At the HSE06+SOC level, electrons in InSe2 in C2/m shows a Seebeck coefficient at 300 K and a carrier concentration of 1e+18 cm⁻³ of -292 μV K⁻¹, a Seebeck coefficient at 300 K and a carrier concentration of 1e+19 cm⁻³ of -120 μV K⁻¹, a Seebeck coefficient at 300 K and a carrier concentration of 1e+20 cm⁻³ of -55 μV K⁻¹ and a Seebeck coefficient at 300 K and a carrier concentration of 1e+21 cm⁻³ of -40 μV K⁻¹.
At the r2SCAN+SOC level, free holes in HgGaSbTe in R3m, rhombohedral (remark: The undoped crystal's own electrons and holes change the coefficient by 10 μV/K or more up to 10¹⁸ per cm³ at 300 K, up to 10¹⁹ at 600 K and up to 10²⁰ at 900 K, and the second set's often at heavier doping and lower temperature too. Those values, of which some even have their sign reversed, hang on the gap, and on giving electrons and holes the same relaxation time. r2SCAN can close a real gap. HSE06 gives these bands a gap of 0.01 eV) shows a Seebeck coefficient at 300 K and a carrier concentration of 1e+18 cm⁻³ of 39 μV K⁻¹, a Seebeck coefficient at 300 K and a carrier concentration of 1e+19 cm⁻³ of 138 μV K⁻¹ and a Seebeck coefficient at 300 K and a carrier concentration of 1e+20 cm⁻³ of 71 μV K⁻¹.
At the HSE06+SOC level, conduction-band electrons in Ba5PtSe4 in I4/mmm, tetragonal shows a Seebeck coefficient at 300 K and a carrier concentration of 1e+18 cm⁻³ of -464 μV K⁻¹, a Seebeck coefficient at 300 K and a carrier concentration of 1e+19 cm⁻³ of -266 μV K⁻¹ and a Seebeck coefficient at 300 K and a carrier concentration of 1e+20 cm⁻³ of -80 μV K⁻¹.
According to HSE06+SOC, conduction-band electrons in halite (sodium chloride) has a Seebeck coefficient at 300 K and a carrier concentration of 1e+18 cm⁻³ of -375 μV K⁻¹, a Seebeck coefficient at 300 K and a carrier concentration of 1e+19 cm⁻³ of -187 μV K⁻¹ and a Seebeck coefficient at 300 K and a carrier concentration of 1e+20 cm⁻³ of -56 μV K⁻¹.